Ta6AlGaP (P-6) / r2SCAN+D3(BJ) / cell volume per atom 16.4 A^3/atom
TlNiScF6 (P312) / SCAN+rVV10 / cell volume per atom 16.5 A^3/atom
Rb2Si2Se5 (C2/c, #15) / r2SCAN / cell volume per atom 32.8 A^3/atom
Mn3FeCo4 (Pmmm, #47) / PBEsol / cell volume per atom 11.1 A^3/atom